Cd3Zn2S4Se [R3m] by DFT (PBEsol) → electron effective mass 0.11 m_e
InGa3Al4Sb8 [R3m] by HISS → electron effective mass 0.10 m_e
Sr2PtO4 [Cmmm, No. 65] by r2SCAN meta-GGA → electron effective mass 1.71 m_e
Ba2Mg4P2SbAs [I4mm, No. 107] by DFT (PBEsol) → electron effective mass 0.31 m_e
CsZn2GaSe4 [I222, No. 23] by r2SCAN meta-GGA → electron effective mass 0.28 m_e
CaSc2O4 [Fd-3m] by DFT (PBEsol) → electron effective mass 0.84 m_e
Bi3SbS4Te2 [Pm] by rVV10 (remark: doubtful) → electron effective mass 0.17 m_e
LiTlGeF6 [P312, No. 149] by r2SCAN+rVV10 → electron effective mass 0.85 m_e
Ga3Al2PAs4 [R3m, No. 160] by r2SCAN meta-GGA → electron effective mass 0.19 m_e
SrGe2Cl6 [C2/m, No. 12] by rVV10 → electron effective mass 0.60 m_e
BeCdGe2As4 [I-4, No. 82] by DFT-LDA → electron effective mass 0.20 m_e
AgAlSnTe4 [I-4, No. 82] by r2SCAN meta-GGA → electron effective mass 0.40 m_e
Cs2K2BeBi2 [R3m] by DFT (PBEsol) → electron effective mass 0.23 m_e
LaZrSbO6 [P312, No. 149] by DFT (PBEsol) → electron effective mass 0.57 m_e
Al6P5As [Pmm2, No. 25] by LAK → electron effective mass 0.34 m_e
RbNaS [P-6m2, No. 187] by DFT-LDA → electron effective mass 0.26 m_e